According to r²SCAN+rVV10, XeF2(ads) on TiN(111) with NH termination, one NH on every next nitrogen lattice site (coverage 1.08 per nm², reacted: split into Xe (unbound) and 2 × F (on Ti), 2 Xe-F bonds opened) (remark: an idealized termination) has a shortest bond from adsorbate F to surface Ti of 1.84 Å.

At the rev-vdW-DF2 level, CH3F adsorbed on bare C54-TiSi2(001) (coverage 0.64 per nm², intact) (remark: the thin slab distorts; the surface is metastable, as it has a lower form) shows a shortest bond from adsorbate F to surface Ti of 2.21 Å.